First-principles data

isolated system of one neutral palladium atom and one neutral lanthanum atom, lowest electronic state found, classical scattering by the repulsive part of the potential, by centre-of-mass energy
functional: scalar-relativistic LDA
remark: not checked against measurements
momentum-transfer cross section at 100 eV: 5.00 Å²
momentum-transfer cross section at 300 eV: 3.40 Å²
momentum-transfer cross section at 1000 eV: 2.00 Å²
momentum-transfer cross section at 3000 eV: 1.09 Å²

isolated system of one neutral neon atom and one neutral germanium atom, lowest electronic state found, classical scattering by the repulsive part of the potential, by centre-of-mass energy
functional: scalar-relativistic PBE0
remark: not checked against measurements
momentum-transfer cross section at 100 eV: 2.71 Å²
momentum-transfer cross section at 300 eV: 1.62 Å²
momentum-transfer cross section at 1000 eV: 0.766 Å²
momentum-transfer cross section at 3000 eV: 0.348 Å²

isolated system of one neutral sodium atom and one neutral scandium atom, lowest electronic state found, classical scattering by the repulsive part of the potential, by centre-of-mass energy
functional: scalar-relativistic MP2
remark: not checked against measurements
momentum-transfer cross section at 100 eV: 2.92 Å²
momentum-transfer cross section at 300 eV: 1.49 Å²
momentum-transfer cross section at 1000 eV: 0.689 Å²
momentum-transfer cross section at 3000 eV: 0.292 Å²

isolated system of one neutral niobium atom and one neutral indium atom, lowest electronic state found, classical scattering by the repulsive part of the potential, by centre-of-mass energy
functional: scalar-relativistic CCSD(T)
remark: not checked against measurements; less sure, as one determinant describes the pair poorly
momentum-transfer cross section at 100 eV: 5.25 Å²
momentum-transfer cross section at 300 eV: 3.27 Å²
momentum-transfer cross section at 1000 eV: 1.85 Å²
momentum-transfer cross section at 3000 eV: 0.996 Å²

isolated system of one neutral silicon atom and one neutral rubidium atom, lowest electronic state found, classical scattering by the repulsive part of the potential, by centre-of-mass energy
functional: scalar-relativistic LDA
remark: not checked against measurements
momentum-transfer cross section at 100 eV: 3.94 Å²
momentum-transfer cross section at 300 eV: 2.20 Å²
momentum-transfer cross section at 1000 eV: 1.05 Å²
momentum-transfer cross section at 3000 eV: 0.488 Å²

isolated system of one neutral sulfur atom and one neutral lutetium atom, lowest electronic state found, classical scattering by the repulsive part of the potential, by centre-of-mass energy
functional: scalar-relativistic ωB97M-V
remark: not checked against measurements
momentum-transfer cross section at 100 eV: 4.01 Å²
momentum-transfer cross section at 300 eV: 2.47 Å²
momentum-transfer cross section at 1000 eV: 1.30 Å²
momentum-transfer cross section at 3000 eV: 0.668 Å²

isolated system of one neutral gallium atom and one neutral zirconium atom, lowest electronic state found, classical scattering by the repulsive part of the potential, by centre-of-mass energy
functional: scalar-relativistic PBE0
remark: not checked against measurements
momentum-transfer cross section at 100 eV: 4.27 Å²
momentum-transfer cross section at 300 eV: 2.61 Å²
momentum-transfer cross section at 1000 eV: 1.42 Å²
momentum-transfer cross section at 3000 eV: 0.760 Å²

isolated system of one neutral silicon atom and one neutral niobium atom, lowest electronic state found, classical scattering by the repulsive part of the potential, by centre-of-mass energy
functional: scalar-relativistic CCSD(T)
remark: not checked against measurements
momentum-transfer cross section at 100 eV: 3.80 Å²
momentum-transfer cross section at 300 eV: 2.26 Å²
momentum-transfer cross section at 1000 eV: 1.09 Å²
momentum-transfer cross section at 3000 eV: 0.519 Å²

an isolated pair of neutral Ca and Cu atoms, lowest electronic state found, classical scattering by the repulsive part of the potential, by centre-of-mass energy
functional: scalar-relativistic ωB97M-V
remark: not checked against measurements
momentum-transfer cross section at 100 eV: 3.21 Å²
momentum-transfer cross section at 300 eV: 1.90 Å²
momentum-transfer cross section at 1000 eV: 1.01 Å²
momentum-transfer cross section at 3000 eV: 0.506 Å²

isolated system of one neutral strontium atom and one neutral cesium atom, lowest electronic state found, classical scattering by the repulsive part of the potential, by centre-of-mass energy
functional: scalar-relativistic CCSD(T)
remark: not checked against measurements
momentum-transfer cross section at 100 eV: 6.26 Å²
momentum-transfer cross section at 300 eV: 3.69 Å²
momentum-transfer cross section at 1000 eV: 1.92 Å²

isolated system of one neutral lithium atom and one neutral krypton atom, lowest electronic state found, classical scattering by the repulsive part of the potential, by centre-of-mass energy
functional: scalar-relativistic ωB97M-V
remark: not checked against measurements
momentum-transfer cross section at 100 eV: 2.06 Å²
momentum-transfer cross section at 300 eV: 0.991 Å²
momentum-transfer cross section at 1000 eV: 0.395 Å²
momentum-transfer cross section at 3000 eV: 0.143 Å²

isolated system of one neutral neon atom and one neutral vanadium atom, lowest electronic state found, classical scattering by the repulsive part of the potential, by centre-of-mass energy
functional: scalar-relativistic LDA
remark: not checked against measurements
momentum-transfer cross section at 100 eV: 2.52 Å²
momentum-transfer cross section at 300 eV: 1.35 Å²
momentum-transfer cross section at 1000 eV: 0.651 Å²
momentum-transfer cross section at 3000 eV: 0.282 Å²